Computed values

compound	space group	functional	highest polar LO phonon frequency [cm-1]
cubic terbium sesquioxide	-	r2SCAN meta-GGA	601
barium calcium nickel fluoride BaCaNiF$_{6}$	P$\bar{3}$1c, No. 163	r2SCAN+U and HSE06	475
calcium magnesium antimonide CaMg$_{5}$Sb$_{4}$	P$\bar{3}$m1, No. 164	r2SCAN and r2SCAN+rVV10	268
aluminum monoxycarbide (Al$_{2}$CO)	Pna2$_{1}$, No. 33	r2SCAN meta-GGA	960
rubidium hydroxide (RbOH)	Cmc2$_{1}$, No. 36	r2SCAN meta-GGA	3612
WMo3Te4Se4	P3m1	r2SCAN and r2SCAN+rVV10	343
MgScInS4	Imma	r2SCAN meta-GGA	404
Ir2S3	Pbcn	r2SCAN meta-GGA	442
strontium thulium oxide SrTm$_{2}$O$_{4}$	Pnma, No. 62	r2SCAN meta-GGA	630
barium indium arsenide BaIn$_{2}$As$_{2}$	P2/m, No. 10	r2SCAN and r2SCAN+rVV10	215
FeSn(BO3)2	P-1	r2SCAN+U and HSE06	1407
strontium nickel fluoride SrNi$_{2}$F$_{6}$	P$\bar{3}$1m, No. 162	r2SCAN+U and HSE06	502